Compound & Space group & Case & Method & Remark & Result \\
\hline
ordered ZrSe$_{0.75}$Te$_{1.25}$ & Pm & - & r2SCAN+D3(BJ) & - & formation energy -1.25 eV/atom \\
Cu2TlAlS4 & I-4 & - & MACE-MPA-0+D3(BJ) (machine-learned potential) & - & volume 19.9 Å³/atom \\
Tl$_2$BeGeTe$_4$ & I$\bar{4}$2m & (0 0 1) surface, 6.5 Å thin film & PBEsol & - & electron affinity 4.52 eV \\
B2 PdMn & - & Na on the Pd site, 1/16 substitution & r2SCAN & - & a 3.123 Å; average distance from the dopant site to its 8 nearest neighbors 2.783 Å; relative variation of the volume per atom 1.425 % \\
GaZn$_2$LaGe & P4/nmm & neutral Ge vacancy defect, 40-atom cell, μ$_i$ = μ$_i$(pure element) & HSE06 & doubtful: it includes the strain energy of another functional's geometry & formation energy E$_f$ 1.53 eV \\
Co$_2$RuGeSi$_2$ & P4mm & - & r2SCAN & - & net magnetization 0.30 μB per atom \\
La$_2$AsTe & P4/mmm & neutral Te on the As site, 32-atom cell, μ$_i$ = μ$_i$(pure element) & r2SCAN+SOC & doubtful: it includes the strain energy of another functional's geometry & formation energy E$_f$ -0.20 eV \\
Nb$_6$O & C2/m & - & r2SCAN+SOC & - & near-Fermi-level density of states (DOS, window half-width ≈ 0.4 eV) 0.656 states/eV per atom \\